{"formula": "AlN", "sg": "Fm-3m", "case": "-3% biaxial strain in the (110) plane, other dimensions held", "xc": "PBEsol", "static dielectric constant": 15.0, "observed": "unstrained AlN (hexagonal, P63mc): static permittivity 8.5"}
{"formula": "CaIn2SnO6", "sg": "#146", "case": "biaxial ε_∥ = +0.75%, (10-10) plane", "xc": "PBEsol", "static dielectric constant": 12.4}